At the r²SCAN+rVV10 level, rock-salt yttrium monotelluride [Fm-3m, #225] shows a ΔEf of -1.5 eV per atom.
According to r²SCAN, HfTi2O6 [Pbcn, #60] has a ΔEf of -3.5 eV per atom.
According to r²SCAN+rVV10, Pb3Sb8S15 [C2/c] has a ΔEf of -0.4 eV per atom.
At the r²SCAN level, GaAlP2 [I-42d, #122] shows a ΔEf of -0.6 eV per atom.
At the r²SCAN level, TlCdZn2O4 [I-42m, #121] shows a ΔEf of -1.2 eV per atom.
At the r²SCAN level, Cu64O [Amm2, #38] shows a ΔEf of 0.0 eV per atom.
At the r²SCAN level, MgZrNi4 [F-43m] shows a ΔEf of -0.4 eV per atom.
According to r²SCAN+rVV10, MgCd3Ge2Te3Se3 [R3m, #160] has a ΔEf of -0.6 eV per atom.
At the GGA-PBEsol level, Ti2Fe2Ir2ZnSi [R-3m, #166] shows a ΔEf of -0.7 eV per atom.
At the r²SCAN level, CaY4Ga3 [I4/mcm] shows a ΔEf of -0.6 eV per atom.
At the r²SCAN level, Ba4PdSb2 [I-42d, #122] shows a ΔEf of -1.1 eV per atom.
At the r²SCAN+U level, Rb6MnInO6 [P-1, #2] shows a ΔEf of -1.6 eV per atom.